compound & space group & system & functional & remark & ²⁷Al isotropic hyperfine coupling constant [MHz] & ²⁷Al anisotropic hyperfine constant b (A∥ = a + 2b) [MHz] \\
\hline
wurtzite aluminum nitride & P6$_3$mc, No. 186 & $\mathrm{C_{N}}$–$\mathrm{Zn_{Al}}$ center, charge -1, spin 1/2, about C3v symmetry, nucleus: Al with 4 N at 1.89 to 1.93 Å, 2.86 Å from the atom with the most spin & HSE06 & the isotropic part lacks core polarization & -2.09 & 0.47 \\
α-aluminium oxide & R-3c, No. 167 & $\mathrm{Hf_{Al}}$–$\mathrm{Si_{Al}}$ center, charge +1, spin 1/2, about C3 symmetry, nucleus: Al with 6 O at 1.83 to 2.05 Å, 3.37 Å from the atom with the most spin, mean of 3 alike & HSE06 & this charge is never the stable one; the isotropic part lacks core polarization & 3.86 & 0.51 \\